When the binding of Cl⁻ to [MoCl5(H2O)]⁻ in water to give [MoCl6]²⁻ and H2O is calculated with ωB97M-V/C-PCM//B3LYP-D4 with no outer waters (remark: the same calculation in ωB97M-V/SMD missed its lab check; a species may have a lower form), the log10 of the binding constant at 25 °C is 4.0. We ran ωB97M-V/SMD//B3LYP-D4 with no outer waters on the reaction [FeF2(H2O)4]⁺ + F⁻ ⇌ [FeF3(H2O)3] + H2O in aqueous solution (remark: this method missed its lab check; the method's mean absolute error on like measurements is 8.1 log units) and found that its log10 of the binding constant at 25 °C is 18.1 and its standard Gibbs energy of reaction at 25 °C is -103.6 kJ/mol. When the complexation equilibrium [Mg(H2O)6]²⁺ + C2H3O2⁻ ⇌ [Mg(C2H3O2)(H2O)5]⁺ + H2O in water (ligand, in any protonation state: acetate) is calculated with ωB97M-V/SMD//B3LYP-D4 with no outer waters (remark: this method missed its lab check; the method's mean absolute error on like measurements is 8.1 log units), the log10 of the binding constant at 25 °C is 6.2 and the standard Gibbs energy of reaction at 25 °C is -35.3 kJ/mol. We ran ωB97M-V/SMD//B3LYP-D4 with 12 explicit outer waters on the aqueous binding of C7H3NO4²⁻ to [Ni(H2O)6]²⁺ yielding [Ni(C7H3NO4)(H2O)3] + 3 H2O (ligand, in any protonation state: dipicolinate) (remark: this method missed its lab check; the method's mean absolute error on like measurements is 1.8 log units; a structure keeps a stray imaginary mode) and found that its log10 of the binding constant at 25 °C is 12.1 and its standard Gibbs energy of reaction at 25 °C is -69.3 kJ/mol. We ran PBE0-D3(BJ)/SMD//B3LYP-D4 with no outer waters on [Cr(H2O)6]³⁺(aq) + Cl⁻(aq) ⇌ [CrCl(H2O)5]²⁺(aq) + H2O (remark: the same calculation in ωB97M-V/SMD missed its lab check; the method's mean absolute error on like measurements is 8.8 log units) and found that its log10 of the binding constant at 25 °C is 12.4. We ran ωB97M-V/SMD//B3LYP-D4 with 12 explicit outer waters on the reaction [Ru(H2O)6]³⁺ + C3H10N2 ⇌ [Ru(C3H10N2)(H2O)4]³⁺ + 2 H2O in aqueous solution (ligand, in any protonation state: 1,3-diaminopropane) (remark: this method missed its lab check; the method's mean absolute error on like measurements is 1.8 log units) and found that its log10 of the binding constant at 25 °C is 21.4 and its standard Gibbs energy of reaction at 25 °C is -122.3 kJ/mol. When the reaction [Al(H2O)6]³⁺ + C4H4O6²⁻ ⇌ [Al(C4H4O6)(H2O)4]⁺ + 2 H2O in aqueous solution (ligand, in any protonation state: L-tartrate) is calculated with ωB97M-V/C-PCM//B3LYP-D4 with no outer waters (remark: the same calculation in ωB97M-V/SMD missed its lab check), the log10 of the binding constant at 25 °C is 31.7. We ran r2SCAN-D4/SMD//B3LYP-D4 with 12 explicit outer waters on the aqueous ligand exchange [Ni(H2O)6]²⁺ + Br⁻ → [NiBr(H2O)5]⁺ + H2O (remark: the same calculation in ωB97M-V/SMD missed its lab check; the method's mean absolute error on like measurements is 1.9 log units) and found that its log10 of the binding constant at 25 °C is -0.2. We ran LC-ωPBE-D3(BJ)/SMD//B3LYP-D4 with no outer waters on the aqueous equilibrium [In(H2O)6]³⁺ + P2O7⁴⁻ ⇌ [In(HP2O7)(OH)(H2O)3]⁻ + 2 H2O (ligand, in any protonation state: pyrophosphate) (remark: the same calculation in ωB97M-V/SMD missed its lab check; the method's mean absolute error on like measurements is 8.8 log units) and found that its log10 of the binding constant at 25 °C is 42.2. When [Bi(H2O)8]³⁺(aq) + C3H4N2(aq) ⇌ [Bi(C3H4N2)(H2O)7]³⁺(aq) + H2O (ligand, in any protonation state: imidazole) is calculated with PBE0-D3(BJ)/SMD//B3LYP-D4 with 12 explicit outer waters (remark: the same calculation in ωB97M-V/SMD missed its lab check; the method's mean absolute error on like measurements is 2.2 log units), the log10 of the binding constant at 25 °C is 2.4. When the aqueous equilibrium [Al(H2O)6]³⁺ + C7H4O3²⁻ ⇌ [Al(C7H4O3)(H2O)4]⁺ + 2 H2O (ligand, in any protonation state: salicylate) is calculated with PBE0-D3(BJ)/SMD//B3LYP-D4 with no outer waters (remark: the same calculation in ωB97M-V/SMD missed its lab check; the method's mean absolute error on like measurements is 8.8 log units), the log10 of the binding constant at 25 °C is 34.8. We ran r2SCAN-D4/SMD//B3LYP-D4 with no outer waters on the complex formation equilibrium C2H4N4 + [Zn(H2O)6]²⁺ ⇌ [Zn(C2H4N4)(H2O)5]²⁺ + H2O in aqueous medium (ligand, in any protonation state: 3-amino-1,2,4-triazole) (remark: the same calculation in ωB97M-V/SMD missed its lab check; the method's mean absolute error on like measurements is 8.8 log units) and found that its log10 of the binding constant at 25 °C is 1.7.